Computed values

According to RPBE on r²SCAN geometries, a Sn dopant on a W site (Sn_W) in tungsten mononitride (space group Pm3̄m) (chemical potentials bounded by the elemental phases or spontaneous vacancy formation, competing compounds not considered) (remark: not checked against measurements) has a defect formation energy of dissolved Sn, W-rich chemical potentials, bulk Sn reference of 4.15 eV and a defect formation energy of dissolved Sn, N-rich chemical potentials, bulk Sn reference of 3.68 eV.

According to LAK on r²SCAN geometries, an In atom (bonded to 5 O; to 6 O without the defect; 2.70 Å from the defect) at an O vacancy (charge +2; the missing O was bonded to 3 In and 1 Ga; nearest metals In at 2.4 Å, In at 2.5 Å, Ga at 2.7 Å, In at 2.7 Å and Ga at 3.2 Å) in amorphous In-Ga oxide (In:Ga = 1:1) (remark: such values missed their lab check, which had only other elements; a learned potential made the glass; the structure isn't a minimum in HSE06) has a ¹¹⁵In NQCC (C_Q) of -118 MHz.

According to r²SCAN with a full core hole, an O atom (of a hydroxyl; neighbours Ga at 1.95 Å (which has 5 O), Ga at 2.06 Å (5 O), In at 2.39 Å (6 O); H at 0.973 Å; 0.97 Å from the defect) at interstitial H (charge +1; as a hydroxyl; nearest metals Ga at 2.3 Å, Ga at 2.4 Å, In at 2.8 Å, Ga at 3.0 Å and Ga at 3.0 Å) in In-Ga-O in the amorphous phase (In:Ga at. ratio 1:2) (remark: such values missed their lab check; a learned potential made the glass) has a ΔE_onset (O K-edge XAS, relative to the same atom without the defect) of 1.85 eV and an O K-edge XAS spectral centroid relative to that of the same atom in the absence of the defect of 0.56 eV.

At the RPBE//r²SCAN+rVV10 level, the reaction Mg(Me2amd)* + F* + H(Me2amd)(g) → Mg(Me2amd)2* + HF(g) (Me2amd = N,N'-dimethylacetamidinate) at a top Mg atom (originally bonded to 5 F) on MgF2(110) (1.58 nm² cell) (remark: not checked against measurements; a state may be metastable; crowded by its periodic images) shows a reaction energy of the ligand's uptake of 2.98 eV.

At the HSE06 level, N_O near the a-HfO₂/a-InGa₃Zn₂O₈ interface (within a-HfO₂, 5.5 Å beyond interface 1, first shell of 4 Hf) (remark: one site in one model) shows a total spin magnetization in charge state +3 of 2 Bohr magnetons, a nearest-neighbor distance of the N atom, to O, charge state +3 of 1.248 angstrom, an IAO-based partial atomic charge on N at total charge +3 of -0.09 e and a max. Hirshfeld spin per atom (N, q = +3) of 1.17 Bohr magnetons.

According to PBEsol on HSE06 geometries, a Fe dopant on an Al site (Fe_Al) in aluminum nitride (charge 0, spin 5/2, about C3v symmetry, nucleus: Al with 4 N at 1.88 to 1.90 Å, 3.12 Å from the atom with the most spin, mean of 9 alike) has a ²⁷Al CQ of 1.72 MHz and a site spin magnetisation (Voronoi-cell integration) of 0.015 electrons.

At the RPBE//r²SCAN+rVV10 level, the etch step (*GeF)(*Si)2SiF + HF(g) → (*Si)2SiF2 + *GeHF (HF breaking the Si-Ge dimer bond) on Si₀.₅Ge₀.₅(100)(2×1) with two F per dimer (one on each atom) (attack on the 2.47 Å bond of Si, initial distances to F, Si, Si and Ge of 1.60, 2.35, 2.36 and 2.47 Å respectively, 1.22 nm² slab cell) (remark: not checked against measurements; one random arrangement of the alloy) shows an E_ads = E(surface + reactant) − E(surface) − E(reactant) of -0.13 eV.

At the r²SCAN+rVV10//rev-vdW-DF2 level, Ni(tmeda)Cl2 adsorbed on Ni/Si-terminated NiSi(111) precovered with 5.2 Cl per nm² (1.54 nm² cell, tmeda: tetramethylethylenediamine) (remark: the same calculation in rev-vdW-DF2 missed its lab check on clean surfaces; the layer rearranges into a higher form than its reference, and a lower one may exist; the search may have missed a lower arrangement of the layer; may be bound too weakly, as this method favours another spin) shows a binding energy to the surface (negative if bound) of -0.86 eV.

At the r2SCAN level, a Sb dopant on a Hf site (Sb_Hf) in hafnium orthosilicate (space group I4₁/amd) (spin-polarized, total moment 1 μB at charge state 0 and 0 μB at charge state -1) (remark: one charge is never the lowest (negative U); such barriers missed their lab check, and real ones can be far lower) shows a classical electron capture barrier at charge 0 from the configuration coordinate diagram of 1.18 eV, an activation barrier for capture of an electron at charge 0, Marcus model of 1.37 eV, a classical hole trapping barrier from configuration-coordinate potential energy curves, defect charge -1 before capture of 0.61 eV and a Marcus hole-capture barrier, q = -1 of 0.43 eV.

At the DD-r²SCAN level, the H–Ti complex (Hᵢ–Ti_Hf) in monoclinic hafnia (spin magnetic moments of 1 and 0 μB in charge states 0 and -1, respectively, metastable in charge state 0) (remark: one charge is never the lowest (negative U); a lower electronic state was found; such values missed their lab check) shows an E(q = 0, Req of q = -1) − E(q = 0, Req of q = 0) of 3.40 eV and an E(q = -1, Req of q = 0) − E(q = -1, Req of q = -1) of 2.55 eV.

At the optB88-vdW//rev-vdW-DF2 level, the reaction 4 Ti(CH3)Cl3(g) + NH3(g) → TiN(s) + 3 TiCl4(g) + CH3(g) + 3 CH4(g) (remark: this method missed its lab check, putting depositions too far uphill) shows an electronic reaction energy ΔEr of -3.18 eV, a reaction free energy at 200 °C with each gas at 1 bar of -3.89 eV, a reaction free energy at 300 °C with each gas at 1 bar of -4.02 eV and a reaction free energy at 400 °C with each gas at 1 bar of -4.14 eV.

According to rev-vdW-DF2//r²SCAN+rVV10, the reaction 1/2 Cl2(g) → Cl(surface) on initially bare Au(111), after adsorbing 10.3 Cl per nm² (0.87 nm² cell) (remark: r2SCAN+rVV10 missed its lab check; a rebuilt layer, which a real surface needn't reach) has a mean reaction energy between zero coverage and this coverage of -0.82 eV and a ΔEr averaged over the coverage interval starting at 6.9 nm⁻² and ending at this coverage of -0.49 eV.